Calculated properties

We ran perturbation theory for phonon-assisted absorption (PBEsol, moved to HSE06's band edges) on SrBeSbH (P3m1, No. 156) and found that its phonon-assisted absorption coefficient just above the gap is 288.7 per cm and its phonon-assisted absorption coefficient 0.2 eV above the gap at 10 K is 148.2 per cm.